First-principles data

| Compound | System | Functional | Remark | NQCC C_Q for ¹⁷O [MHz] |
|---|---|---|---|---|
| amorphous ternary oxide containing gallium and zinc in a mole ratio of 1 to 1 | O atom (bonded to 2 Ga and 1 Zn; 3.90 Å from the defect) at an O vacancy holding one H (charge +1; as H on metal; the missing O was bonded to 2 Ga and 1 Zn; nearest metals Zn at 1.9 Å, Ga at 2.0 Å, Ga at 3.1 Å, Zn at 3.3 Å and Zn at 3.5 Å) | LAK on r2SCAN geometries | such values missed their lab check; a learned potential made the glass | 4.61 |